Simulation summary

Formula	Space group	Theory	Result
trigonal RbKGeF6	P312	PET-MAD-S 1.6 (machine-learned potential)	lowest optical phonon frequency at Γ (imaginary shown as negative) -36.94 1/cm
rhombohedral Al7P2BiSb4	R3m	PET-OMat-S (machine-learned potential)	lowest optical phonon frequency at Γ (imaginary shown as negative) 27.52 1/cm
LuIrAl	P-62m	r2SCAN meta-GGA	lowest optical phonon frequency at Γ (imaginary shown as negative) 76.93 1/cm
tetragonal KSrBi	P4/nmm	DFT (PBEsol)	lowest optical phonon frequency at Γ (imaginary shown as negative) 28.04 1/cm; energy at which optical absorption first reaches 10 per micrometre 1.677 eV; reflectivity R(λ = 589 nm) 35.72 %; index of refraction at 589 nm 3.672; k (589 nm) 1.012; index of refraction at 193 nm 0.750